ωB97M-V//ωB97X-D3(BJ) gives the gas-phase dissociative electron attachment e⁻ + MgCl(OEt) → MgCl⁻ + OEt (remark: not checked against measurements; a structure keeps a stray imaginary mode) a thermochemical reaction threshold ΔE(0 K) of 2.39 eV.
CCSD(T)//ωB97X-D3(BJ) predicts that the gas-phase ion-pair formation e⁻ + CF3OCF=CF2 → CF2OCFCF2⁺ + F⁻ + e⁻ (parent molecule: perfluoro(methyl vinyl ether)) (remark: not checked against measurements) has a thermochemical reaction threshold ΔE(0 K) of 10.18 eV.
ωB97M-V//ωB97X-D3(BJ) predicts that the gas-phase dissociative electron attachment e⁻ + Zr(OiPr)4 → Zr(OiPr)3 + OiPr⁻ (remark: not checked against measurements) has a thermochemical reaction threshold ΔE(0 K) of 3.22 eV.
ωB97M-V//ωB97X-D3(BJ) gives the gas-phase ion-pair formation e⁻ + RuCpMe → RuCp⁺ + CH3⁻ + e⁻ (remark: not checked against measurements) a thermochemical reaction threshold ΔE(0 K) of 8.56 eV.
ωB97M-V//ωB97X-D3(BJ) predicts that the gas-phase EI fragmentation ZrF(OH)$_3$ + e⁻ → [Zr(OH)$_3$]⁺ + F + 2e⁻ (remark: not checked against measurements) has a thermochemical reaction threshold ΔE(0 K) of 13.02 eV.
ωB97M-V//ωB97X-D3(BJ) gives the gas-phase dissociative ionization e⁻ + InCl(NEtMe) → In(NEtMe) + Cl⁺ + 2 e⁻ (remark: not checked against measurements) a thermochemical reaction threshold ΔE(0 K) of 15.45 eV.
ωB97M-V//ωB97X-D3(BJ) predicts that the electron-induced ion-pair dissociation of gaseous PtBr(CO) into CO⁺ and PtBr⁻ (remark: not checked against measurements; unsure, as CCSD(T) disagrees; includes a large, rough spin-orbit shift) has a thermochemical reaction threshold ΔE(0 K) of 14.55 eV.
B2GP-PLYP-D3(BJ)//ωB97X-D3(BJ) predicts that dissociative electron capture by Mo(PF$_3$) in the gas phase to form Mo⁻ and PF$_3$ (remark: not checked against measurements; a ground state's spin is unsure) has a thermochemical reaction threshold ΔE(0 K) of -0.30 eV.
PBE0-D3(BJ)//ωB97X-D3(BJ) predicts that e + CdI → Cd+ + I- + e (ion-pair production, gas phase) (remark: not checked against measurements) has a thermochemical reaction threshold ΔE(0 K) of 6.94 eV.
CCSD(T)//ωB97X-D3(BJ) predicts that the gas-phase dissociative ionization e⁻ + PhNO2 → C6H4NO2⁺ (SMILES O=[N+]([O-])c1[c]cccc1) (rearranged) + H + 2 e⁻ (parent molecule: nitrobenzene) has a thermochemical reaction threshold ΔE(0 K) of 12.54 eV.
r2SCAN-D4//ωB97X-D3(BJ) gives the gas-phase dissociative electron attachment e⁻ + ZrCpF3 → ZrCpF2⁻ + F (remark: not checked against measurements) a thermochemical reaction threshold ΔE(0 K) of 6.08 eV.
ωB97M-V//ωB97X-D3(BJ) gives the dissociative ionization channel Ca(allyl)(g) + e⁻ → Ca⁺(g) + allyl(g) + 2 e⁻ (remark: not checked against measurements) a thermochemical reaction threshold ΔE(0 K) of 7.56 eV.